First-principles data

Calculations on ordered In₀.₈Ga₀.₂Sb in Cm (biaxially strained by -1.2% in the (001) plane) with DFT-PBE yield a maximum first-shell In–neighbour separation r_max of 2.869 Å and a strain component in the direction normal to (001) of 1.016 %. With PBE+D3(BJ), we obtain for InBNSb in Cm (pressurized to 0.5 GPa) a maximum first-shell In–neighbour separation r_max of 2.379 Å and a volume change of -1.694 %. Calculations on In₂Cu in Amm2 (pressurized to 1 GPa) with DFT-PBEsol yield a maximum first-shell In–neighbour separation r_max of 3.287 Å and a volume change of -1.724 %. Calculations on GaIn₅P₂Sb₄ in Cm (biaxially strained by +2% in the (001) plane) with DFT-PBE yield a maximum first-shell In–neighbour separation r_max of 2.935 Å and a strain component in the direction normal to (001) of -1.186 %.